Computed values

With r2SCAN, we obtain for the (010) face of monoclinic Ag2CuSn (space group P21/m) (film 4.5 angstroms in thickness) a surface energy of 0.78 J/m2.

Calculations on the (110) face of tetragonal GeO2 (film 12.7 angstroms in thickness) with PBEsol (remark: doubtful: it includes the strain energy of another functional's geometry) yield a surface energy of 1.11 J/m2.

With PBE, we obtain for the (11-20) face of trigonal PtCuAl3 (space group P3m1) (film 6.3 angstroms in thickness) (remark: doubtful: it includes the strain energy of another functional's geometry) a surface energy of 1.17 J/m2.

With PBEsol, we obtain for the (11-20) face of trigonal Ga2AlAs2Sb (space group P3m1) (film 4.1 angstroms in thickness) a surface energy of 0.53 J/m2.